C12H8O2S [C2/c], at 1 GPa by rVV10 => hole mass (harmonic mean over directions) 2.567 m_e
GaBN2 [P3m1, No. 156] by PBEsol => hole mass (harmonic mean over directions) 0.710 m_e, shear modulus (Hill average) 138.4 GPa, Young's modulus (Hill average) 349.6 GPa, elastic constant C11 400.4 GPa, elastic constant C12 163.2 GPa
BeZn3Se2Te2 [Pmm2, No. 25] by AM05 => hole mass (harmonic mean over directions) 0.244 m_e, median energy of the optical transitions 4.916 eV
SeOH2 [Pca2_1, No. 29], at 1.5 gigapascals by rev-vdW-DF2 (remark: doubtful) => hole mass (harmonic mean over directions) 1.607 m_e
K2H4SnS2O10 [P-1, No. 2] by r2SCAN => hole mass (harmonic mean over directions) 1.482 m_e
InAsF6 [R-3, No. 148] by PBEsol => hole mass (harmonic mean over directions) 3.186 m_e
BeCu2ZrS4 [P1, No. 1] by r2SCAN => hole mass (harmonic mean over directions) 0.539 m_e, energy relative to the I-42m order -23.33 meV/atom
chalcopyrite CuGaS2 by LDA => hole mass (harmonic mean over directions) 0.389 m_e [experiment: hole mass = 0.69 m_e (chalcopyrite)]
Zn3SeTe2 [C222, No. 21], -0.75% (001) biaxial strain by GLLB-SC => hole mass (harmonic mean over directions) 0.337 m_e
Pb4GaTaO8 [Cmmm, No. 65], in the unit cell of Ba4GaTaO8 by MS0 => hole mass (harmonic mean over directions) 0.547 m_e
SnHf2SSe5 [Cm, No. 8] by optB88-vdW => hole mass (harmonic mean over directions) 0.495 m_e
Ti2Sn2S7Se [P3m1] by r²SCAN+D3(BJ) (remark: doubtful: the gap is so narrow that the bands may be inverted) => hole mass (harmonic mean over directions) 0.480 m_e